- Au1 Rh7 (space group Fm-3m): PET-OMat-S (machine-learned potential) energy of formation 0.11 eV per atom
- Ca2 Ga3 Mg1 Pd4 (space group P-4m2): r2SCAN+SOC energy of formation -0.75 eV per atom
- Mg1 Se5 Sr4 (space group I4/mmm): DFT (PBEsol) energy of formation -1.85 eV per atom
- Ga2 N6 Na3 Tl3 (space group P-6): WC (remark: doubtful: it includes the strain energy of another functional's geometry) energy of formation 0.43 eV per atom
- La2 Ni4 Pd1 Si3 (space group P-4m2): SevenNet-l3i5 (machine-learned potential) energy of formation -0.71 eV per atom
- RbCuCoTe2 (space group I-4m2): DFT-LDA (remark: doubtful: it includes the strain energy of another functional's geometry) energy of formation -0.15 eV per atom
- Ag2 Cu1 In3 (space group P3m1): PET-MAD-S 1.6 (machine-learned potential) energy of formation 0.10 eV per atom
- Li4IrO4 (space group I4/m): HSE06 hybrid DFT (remark: not the ground state) energy of formation -1.58 eV per atom